Simulation summary

TiSi (space group Pnma), interstitial Al
functional: DFT (r2SCAN)
remark: not checked against measurements; it pushes an atom of Si off its site
E_sol(Al) vs. bulk Al: 4.30 eV

interstitial H near the interface of ZrO2/SiO2 on Si(001), 2.4 Å into the amorphous ZrO2 from interface 2, the first interface of SiO2 with ZrO2, bonded to 1 O at charge +1, bonded to 2 Zr at charge -1
functional: HISS
remark: one site in one model; one charge is only metastable; the H stays a proton, with its electrons on the stack's own atoms; not converged with the cell's size; the same calculation in HSE06 missed its lab check
energy of the +1/0 charge transition level above the valence-band maximum of silicon: 1.45 eV

titanium disilicide (space group Cmcm), freestanding 1.07 nm thick membrane with (001) surface orientation, made, 6 atomic layers thick, [1-10] transport direction, T = 300 K
functional: PBEsol on rescaled r²SCAN geometries
remark: not checked against measurements
G_ball/W: 4.12 G₀/nm
area-specific ballistic conductance G_bal/A: 0.300 ×10¹⁵ S/m²
area-normalized ballistic conductance relative to bulk: 1.19
CRTA conductivity divided by the bulk value at identical τ: 1.33

monoclinic HfO2(001) hydroxylated to 7.6 bridged OH groups/nm², C atom (in C8H24N4Ta; bonded to 3 H and N; one of 8 alike) of the adsorbed product of the step O-H* + Ta(NMe2)5 → O-Ta(NMe2)4* + HNMe2, surface coverage 0.95 nm⁻²
functional: r²SCAN on r²SCAN+rVV10 geometries
remark: the product may have lower forms
net Bader charge of the carbon atom in the ground state: 0.41 e
Bader atomic charge q(C) in the core-hole final state, hole charge counted: -0.74 e
adsorbate's uptake of Bader electrons in response to core ionisation (overstates the charge transfer): 0.22
initial-state ΔBE(C 1s) range across like atoms (max − min): 0.35 eV

Si dangling bond (Si_2O≡Si•) near the interface of the HfO2/SiO2 stack with Si(001) (model 2), 0.5 Å into the Si from interface 1, the upper (001) face of Si against SiO2, total charge 0, reaction: Si• + HF → Si-F + H
functional: DFT (r2SCAN)
remark: one path at one site in one model; the released atom ends up bonded, not free; not checked against measurements
activation energy for the reverse reaction, Ea,r: 3.03 eV

amorphous oxide of In and Zn in the atomic ratio 1:2, In atom (bonded to 6 O at 2.06 to 2.46 Å), non-defective cell, melt-quench realization 7
functional: r²SCAN with semicore states
remark: such values missed their lab check, which had only other elements; a learned potential made the glass
¹¹⁵In NQCC (C_Q): -278 MHz

reaction H2* + Cl* → HCl* + H* on Al-terminated Al3Ta(110) precovered with 8.6 Cl per nm², surface cell area 1.4 nm²
functional: harmonic transition-state theory on optB88-vdW//rev-vdW-DF2
remark: the same calculation in rev-vdW-DF2 missed its lab check on clean surfaces' barriers; the surface itself rearranges; the layer rearranges into a lower form than its reference; the layer has a lower arrangement that the search missed; may include a further rebuilding of the surface
log10(k_rev/s⁻¹) at 300 °C, per site at unit coverages: -2.7

monoclinic gallia, H_i–v_Ga pair, Ga site in a shell of 4 O, mean radius 1.84 Å, charge states 0 and -1 with net moments of 2 μB and 1 μB respectively, the 0 state being metastable
functional: hybrid DFT (HSE06)
remark: one charge is never the lowest (negative U); the spin is unsure; the carrier changes its orbital on the way; from an extrapolated curve; such barriers missed their lab check, and real ones can be far lower
classical electron trapping barrier from configuration-coordinate potential energy curves, defect charge 0 before capture: 0.40 eV

clean Pt(111) surface, C atom (bonded to 3 H and C) of intact adsorbed EtOH, surface coverage 0.94 nm⁻²
functional: r²SCAN+rVV10
shortest C–H bond length: 1.09 angstrom
longest C-H bond distance: 1.10 angstrom
d_C-C: 1.50 angstrom
height h above the top non-H atom of the adsorbate-free slab: 3.3 angstrom

B diffusion along the coincidence interface of Ru(0001) with Ta-terminated WC-type TaN(0001), 16:13 coincidence cell, rotation angle 13.9°, TaN strained by 2.2% and 2.2%
functional: DFT (PBEsol)
remark: the same calculation in r2SCAN missed its lab check; an idealized interface
E_seg relative to the most stable bulk Ru site (negative = bound): -1.73 eV

phosphorus occupying one sulfur site in a single layer of 2H-WS2 in vacuum with both in-plane lattice constants expanded by 2%
functional: r²SCAN+rVV10
remark: a lower bound, as the guest's own compounds aren't counted; not checked against measurements
zero-charge formation energy under tungsten-rich conditions, with phosphorus from black phosphorus: 0.69 eV
zero-charge formation energy under sulfur-rich conditions, with phosphorus from black phosphorus: 1.95 eV

Si(110) slab with every first-layer Si singly terminated by H, C atom (in C5H3F6O2; bonded to 3 F and C; one of 2 alike) of reacted hexafluoroacetylacetone (enol) (turned into C5H3F6O2 (with H from the slab, on Si)), surface coverage 0.80 nm⁻²
functional: r²SCAN on r²SCAN+rVV10 geometries
remark: other products may be lower
net Bader charge of the carbon atom in the ground state: 1.84 e
Bader atomic charge q(C) in the core-hole final state, hole charge counted: 0.89 e
adsorbate's uptake of Bader electrons in response to core ionisation (overstates the charge transfer): 0.12

β-trisilicon tetranitride, Ti_Si–C_Si pair, charge -1, spin 1/2, about Cs symmetry, nucleus: N with 1 C at 1.34 Å, 1 Si at 1.71 Å and 1 Ti at 1.99 Å, 1.99 Å from the atom with the most spin
functional: DD-PBE0 on HSE06 geometries
remark: the sign means little, as η is near 1
¹⁴N nuclear quadrupole coupling constant: 3.24 MHz

amorphous oxide of In and Ga in the atomic ratio 1:2, O atom (bonded to 1 In and 2 Ga; 3.69 Å from the defect) at interstitial H (charge +1; as a hydroxyl; nearest metals Ga at 2.6 Å, Ga at 2.6 Å, Ga at 2.7 Å, Ga at 3.1 Å and In at 3.3 Å)
functional: DFT (r2SCAN)
remark: such values missed their lab check; a learned potential made the glass; includes a lasting rearrangement of the glass
¹⁷O quadrupolar coupling constant C_Q: 4.93 MHz
EFG asymmetry parameter η: 0.21

an Al vacancy near the interface of SiO2 on the polar faces of Al0.25Ga0.75N, 1.4 Å into the Al0.25Ga0.75N from interface 2, the N face, (000-1), of Al0.25Ga0.75N against SiO2, at a site bonded to 4 N, Fermi level at the VBM of Al0.25Ga0.75N, against fcc Al
functional: hybrid DFT (HSE06)
remark: one site in one model; includes a wider rearrangement of the stack; not converged with the cell's size; a hybrid's energy for a metal is a doubtful reference; not checked against measurements
formation energy, charge state +2: 5.78 eV

a-SiO2/ML-MoS2, Mo atom (bonded to 1 F at 2.19 Å and 5 S at 2.37 to 2.38 Å; bonded to the added F; 3.0 Å into the monolayer MoS2 from the other interface) at an S vacancy with added 2 F (charge +2; 1.2 Å into the monolayer MoS2 from the interface) in a stack
functional: HSE06 on HSE06+D3(BJ) geometries
remark: one small model of the interface
q_IAO(Mo) in the ground state: 0.56 e

H2O adsorbed on Ru(10-15) precovered with 1.8 PhEt per nm², 1.69 nm² cell, PhEt: ethylbenzene
functional: RPBE//rev-vdW-DF2
remark: the same calculation in rev-vdW-DF2 missed its lab check on clean surfaces; the clean surface's cell may differ in width
ΔΔE_ads vs. clean surface (positive = weaker binding): 0.26 eV

thermal ALD of CoSi2 on Co/Si-terminated CoSi2(110) from CoCl2, then Si3H8, doses: 10 Pa for 2 s then 100 Pa for 10 s, with 5 s purges
functional: a mean-field microkinetic model on rev-vdW-DF2 (worse than guessing on published processes)
remark: this model missed its lab check; growth may be false or begin too cold, as the functionals may put it too far downhill; growth from the precursor alone may be false; some by-products' volatility is assumed; unlimited, CVD-like growth from an endless supply of gas, with solid CoCl2 favoured; the amount may depend on the film's assumed reach; growth may be false, as a reactant would probably just condense
net Co gain per ALD cycle at a substrate temperature of 200 °C: 37 atoms/nm²
net Si gain per ALD cycle at a substrate temperature of 200 °C: 74 atoms/nm²

amorphous indium gallium zinc oxide with an atomic ratio of In:Ga:Zn = 2:3:1, O atom (bonded to 1 In and 2 Ga; 3.63 Å from the defect) at interstitial H (charge -1; as a hydroxyl; nearest metals Zn at 2.2 Å, In at 2.4 Å, In at 2.6 Å, In at 2.8 Å and Ga at 3.3 Å)
functional: LAK on r²SCAN geometries
remark: such values missed their lab check; a learned potential made the glass; metals trap two of the electrons, and in HSE06 such forms are almost never as stable as charge +1
¹⁷O quadrupolar coupling constant C_Q: 5.31 MHz

α-gallium(III) nitride, Li_Ga–In_Ga pair, charge 0, spin 1, about C1 symmetry, nucleus: N with 3 Ga at 1.94 to 1.96 Å and 1 Li at 2.26 Å, with the most spin
functional: r²SCAN on HSE06 geometries
remark: in a test radical the isotropic part was over 25% off the all-electron value
a_iso(¹⁴N): 21.0 MHz
dipolar hyperfine coupling T of ¹⁴N (A∥ = A_iso + 2T): 14.9 MHz

reaction SiH3N(CH3)2* → N(CH3)2* + SiH3* on Si-terminated NiSi2(111) precovered with 5.2 CH2CHCH2 per nm², surface cell area 1.15 nm²
functional: harmonic transition-state theory on rev-vdW-DF2
remark: this method missed its lab check on clean surfaces' barriers; the layer has a lower arrangement that the search missed; the barrier may be too high, as the path starts above the reactants' lowest state; the surface itself rearranges; the search may have missed a lower arrangement of the layer; the path may rise further; only an estimate, as no saddle converged; may be too fast, as any rise to the separated fragments isn't counted
log10 of the unblocked reaction probability per gas-surface encounter at 300 °C (no blocking by the layer): -24.1

HF2⁻-mediated Si–N bond breaking in the Si(NHSiH3)(OH)2-NHSiH3 cluster model of silicon nitride in water, 1 M etchant, 3 more waters treated explicitly, associative channel
functional: ωB97M-V/SMD//B3LYP-D4
remark: this method missed its lab check
electronic energy change from the separated reactants to transition state 3 (Si-N bond dissociation): -70.9 kJ mol⁻¹

Cr adatom on freestanding pristine 1H-WSe2 monolayer, biaxially stretched by 6%, adsorption site, 81-atom periodic sheet
functional: r²SCAN+rVV10
remark: the spin state depends on the k-mesh
highest occupied eigenvalue aligned to the electrostatic vacuum potential on the atom's side: -4.37 eV
LUMO energy relative to the vacuum level on the atom's side: -4.26 eV

α-cristobalite SiO2(101) with 4.9 single silanols per nm², loss peak (mostly the O-H stretch of weakly hydrogen-bonded OH bonded to Si) in the infrared difference spectrum (after less before, reacting groups only, field normal to the surface, 20 cm-1 line width) of the step Zn-O-H* + HfCl4 → Zn-O-HfCl3* + HCl (earlier: ZnMe2 binds at O-H and loses Me as CH4, then H2O replaces the grafted group's Me with OH, releasing CH4), 1.6 nm² cell
functional: r²SCAN+rVV10
remark: such values missed their lab check in r2SCAN+rVV10; the product may have lower forms
band position (harmonic approximation): 3680 cm⁻¹

reaction Ir(cyclo[CCHCHCHCH])* → Ir* + cyclo[CCHCHCHCH]* on Al/Ir-terminated IrAl(110) precovered with 4.9 AlCl per nm², surface cell area 1.02 nm²
functional: RPBE//rev-vdW-DF2
remark: this method puts whole depositions too far uphill; the layer rearranges into a higher form than its reference, and a lower one may exist; an adsorbed state may be short-lived
ΔEr (each adsorbed species calculated separately): 0.87 eV

alpha-aluminium oxide, La_Al–La_Al pair, charge +1, spin 1/2, about C1 symmetry, nucleus: O with 4 Al at 1.84 to 1.99 Å, 2.57 Å from the atom with the most spin
functional: PBEsol on HSE06 geometries
Fermi contact hyperfine coupling a_iso of ¹⁷O: -2.36 MHz
¹⁷O dipolar hyperfine coupling T (A∥ = a_iso + 2T): -5.91 MHz
¹⁷O quadrupolar coupling constant CQ: 2.06 MHz
Voronoi spin population of the atom: 0.035 electrons

AlN(10-10) with NH2 and H coadsorbed one per site on all first-layer Al and N atoms respectively, band of the bend of NH bonded to Al and Hf (mixed with the Hf-N stretch of NH bonded to Al and Hf; the higher in wavenumber of 2 such; one mode per cell) at the reacting site after the step N-H* + HfCl4 → N-HfCl3* + HCl, cell area 0.9 nm²
functional: r²SCAN+rVV10
remark: noisy force constants; the product may have lower forms
band position (harmonic approximation): 978 cm⁻¹

the reaction Ni(acac)2* → Ni(acac)* + acac* on Al-terminated Ni2Al3(10-11), acac: acetylacetonate
functional: RPBE//rev-vdW-DF2
transition-state energy relative to the adsorbed reactant: 0.11 eV
TS energy vs. gas-phase reactant: -2.94 eV

SiO2/4H-SiC(1-100) interface, interstitial H (charge 0; spin moment 1 μB; 0.1 Å into the 4H-SiC from the interface; nearest its centre are H at 0.0 Å, C at 1.1 Å and O at 2.3 Å) in a stack
functional: PBEsol on HSE06 geometries
remark: atoms' shifts narrowly missed their lab check; one small model of the interface
initial-state O 1s BE with the defect minus that without it, for one atom 2.9 Å from the defect center: 0.12 eV
initial-state Si 2p BE with the defect minus that without it, for one atom 3.0 Å from the defect center: 0.01 eV
initial-state O 1s BE with the defect minus that without it, for one atom 3.1 Å from the defect center: 0.07 eV
initial-state Si 2p BE with the defect minus that without it, for one atom 3.2 Å from the defect center: -0.02 eV
defect-induced C 1s core-level binding energy shift (initial-state approximation, single atom at 3.2 Å from the defect centre, lower-valued of 2 groups there): -0.06 eV
defect-induced C 1s XPS binding energy shift in the initial-state approximation for the one atom of the higher-valued of 2 types located 3.2 Å from the center of the defect: 0.11 eV

amorphous oxide of Ga and Zn in the atomic ratio 1:5, O atom (bonded to 3 Zn; to 4 Zn without the defect; 3.32 Å from the defect) at interstitial H (charge -1; as H on metal; nearest metals Zn at 1.7 Å, Zn at 1.7 Å, Ga at 2.9 Å, Zn at 3.2 Å and Zn at 3.2 Å)
functional: LAK on r²SCAN geometries
remark: such values missed their lab check; a learned potential made the glass; usually not the lowest form at this charge
¹⁷O quadrupolar coupling constant C_Q: 3.91 MHz

Si0.5Ge0.5(100)-(2×1) with one F per dimer atom, etch step (*Ge)GeF3 + HF(g) → *GeH + GeF4(g) (HF breaking the last Ge-Ge back bond; once the site has reacted with 2 F2), 1.22 nm² surface cell
functional: r²SCAN+rVV10
remark: one random arrangement of the alloy
ΔE_ZPE for the barrier measured from the adsorbed state: -0.13 eV
zero-point energy correction to the transition-state energy, relative to the separated reactants: -0.06 eV
ΔZPE_ads (before reaction): 0.07 eV
zero-point energy correction to the reaction energy, from separated reactants to separated products: 0.00 eV

2H-WSe2 (space group P63/mmc) with Sb replacing 2.08% of the Se atoms (6.7×10²⁰ cm⁻³), bulk layered host at its undoped r2SCAN+rVV10 lattice constants, regularly spaced neutral dopants, without spin-orbit effects
functional: TASK on r²SCAN+rVV10 geometries
remark: the same calculation in HSE06 missed its lab check
m*_opt along c (rigid-band model of the undoped host at the same hole density): 1.18 m0
optical mass m*_opt normal to c (undoped host, rigid bands, same hole concentration): 0.708 m0